Computed values

According to ωB97M(2)//PBE0-D3(BJ), the gas-phase reaction SiH2Br2 + NH3 → SiH2Br(NH2) + HBr has an enthalpy of reaction at 298 K of 23.8 kJ/mol. According to r2SCAN-D4//ωB97X-D3(BJ), gas-phase abstraction from SiH$_{4}$ by atomic bromine to form SiH$_{3}$ and HBr has a ΔH$_{rxn}$ at 298 K of 2.1 kJ/mol.